DFT results

When TaSi2C3 [P3m1] (+3% uniaxial strain along [0001], other dimensions held) is calculated with GGA-PBEsol, the mean distance to the nearest neighbour is 1.947 Å, the shortest distance from Si to its first shell of neighbours is 1.916 Å and the longest distance from Si to its first shell of neighbours is 1.984 Å.
When K1 Li1 Nb2 O6 [R32] is calculated with SevenNet-0 (machine-learned potential), the volume is 13 Å³/atom.